DFT results

When intermetallic Pd₂Al₃ in P3̄m1 (D513 structure, in tension along [0001], other stresses relaxed) is calculated with r²SCAN, the strain perpendicular to both the pulling direction and [21̄1̄0] at 15% axial extension is -3.9 %, the strain perpendicular to both the pulling direction and [21̄1̄0] at 17.5% axial extension is -4.6 %, the strain perpendicular to both the pulling direction and [21̄1̄0] at 20% axial extension is -5.3 % and the strain perpendicular to both the pulling direction and [21̄1̄0] at 22.5% axial extension is -5.9 %.

We ran r²SCAN on iridium (Ir) in Fm3̄m (under uniaxial tension along [210], all other stress components relaxed) (remark: past the first instability in r2SCAN) and found that its strain perpendicular to both the pulling direction and [001] at 8.8% axial extension is -1.3 %, its strain perpendicular to both the pulling direction and [001] at 10% axial extension is -1.4 %, its strain perpendicular to both the pulling direction and [001] at 11.2% axial extension is -1.6 % and its strain perpendicular to both the pulling direction and [001] at 12.5% axial extension is -1.7 %.

When GaAs in F-43m (in tension along [210], other stresses relaxed) is calculated with r²SCAN, the transverse strain along [001] at 1% tensile strain is -0.4 %, the transverse strain along [001] at 2.5% tensile strain is -0.9 %, the transverse strain along [001] at 5% tensile strain is -1.8 %, the transverse strain along [001] at 7.5% tensile strain is -2.8 %, the transverse strain along [001] at 10% tensile strain is -3.8 % and the transverse strain along [001] at 12.5% tensile strain is -4.8 %.

When germanium (Ge) in Fd3̄m (under uniaxial tension along [110], all other stress components relaxed) is calculated with r²SCAN, the transverse strain along [001] at 1% tensile strain is -0.3 %, the transverse strain along [001] at 2.5% tensile strain is -0.9 %, the transverse strain along [001] at 5% tensile strain is -1.8 %, the transverse strain along [001] at 7.5% tensile strain is -2.7 %, the transverse strain along [001] at 10% tensile strain is -3.8 % and the transverse strain along [001] at 12.5% tensile strain is -4.8 %.